Task: estimate the r²SCAN result for trigonal Hf2TiCN2 [No. 156].
Answer: lattice constant a 3.177 Å and lattice constant c 7.686 Å

Task: estimate the r²SCAN result for monoclinic CuAl7 [No. 12].
Answer: lattice constant a 9.650 Å, lattice constant b 5.587 Å and lattice constant c 4.798 Å